With rev-vdW-DF2//r2SCAN+rVV10, we obtain for AlHMe2 adsorbed on fluorinated monoclinic HfO2(-111), with 18.3 F per nm² (0.76 intact molecules per nm²) (remark: not checked against measurements; counts from the monomer, though the vapour can be largely dimers; the surface is metastable, as it has a lower form; at best metastable, as a reacted form is lower in r2SCAN+rVV10; a bond of the surface opens) an electronic adsorption energy ΔE_ads, exothermic negative of -1.49 eV.
Calculations on an O atom (bonded to 1 In and 2 Ga; 3.27 Å from the defect) at interstitial H (charge -1; as a hydroxyl; nearest metals Zn at 2.3 Å, In at 2.5 Å, In at 2.6 Å, In at 3.0 Å and Ga at 3.5 Å) in amorphous InGaZnO4 with a low mass density of 5.53 g cm⁻³ with HSE06 on r2SCAN geometries (remark: such values missed their lab check; a learned potential made the glass; metals trap two of the electrons, and in HSE06 such forms are almost never as stable as charge +1; includes a lasting rearrangement of the glass) yield a ¹⁷O quadrupolar coupling constant C_Q of 6.00 MHz.
Calculations on Ni on C's site in C [Fd-3m] (net spin 0 μB at charge +2 and 1 μB at charge +1) with DD-r2SCAN (remark: such barriers missed their lab check, and real ones can be far lower) yield a classical thermal barrier for hole capture from the 1D configuration-coordinate model, starting charge state +1 of 0.01 eV and a Marcus activation energy for hole capture by the defect in charge state +1 of 0.01 eV.
Calculations on chlorine on the nitrogen site in sinoite (Si2ON2) with r2SCAN with HSE06 band edges yield a highest stable charge state of 2 e and a minimum stable charge state of -2 e.
With transition-state theory on rev-vdW-DF2//r2SCAN+rVV10, we obtain for the reaction O-H* + HfCp2Me2 → O-Hf(C5H5)2Me* + CH4 (HfCp2Me2 = bis(cyclopentadienyl)dimethylhafnium) on amorphous Al2O3 with 7.2 OH per nm² (1.11 nm² cell, gas at 10 Pa) (remark: this method missed its lab check on sticking probabilities; includes a surface proton's move; one patch of a glass that a learned potential made; the slab has a lower form) a log10 of the net rate per site in s⁻¹ at 150 °C, for this reaction in the absence of competing ones of 3.8, a log10 of the net rate per site in s⁻¹ at 250 °C, for this reaction in the absence of competing ones of 2.8, a log10 of the net rate per site in s⁻¹ at 350 °C, for this reaction in the absence of competing ones of 1.9 and a log10 of the net rate per site in s⁻¹ at 450 °C, for this reaction in the absence of competing ones of 1.3.
Calculations on O at an interstitial site in a-Ga2O3 (at a site where it relaxes in charge state 0 to a peroxide ion, with O–Ga bonds of 1.95 and 2.01 Å on one O and 2.02 and 2.13 Å on the other) with HISS (remark: a learned potential made the glass; not checked against measurements, and a related check on crystals missed; one site in one model) yield a (0/−2) transition level below the conduction band of 1.93 eV and a (0/−2) transition level above the valence band of 2.56 eV.
With harmonic transition-state theory on optB88-vdW//rev-vdW-DF2, we obtain for the reaction AlCpI2* → AlCpI* + I* on Al/Sc-terminated Al3Sc(111) (remark: the same calculation in rev-vdW-DF2 missed its lab check on barriers) a log10(k_f/s⁻¹) at 200 °C of 11.4, a log10(k_f/s⁻¹) at 300 °C of 11.6, a log10(k_f/s⁻¹) at 400 °C of 11.7, a log10 of the reverse rate constant in s⁻¹ at 300 °C, per site at unit coverages of 10.9 and a log10 of the reaction probability per incident gas molecule at 300 °C of 0.0.
With r2SCAN-D4//ωB97X-D3(BJ), we obtain for the gas-phase reaction e + MoClBr3 → MoClBr2 + Br⁺ + 2e (remark: not checked against measurements) a thermodynamic energy threshold E_thr at 0 K of 14.93 eV.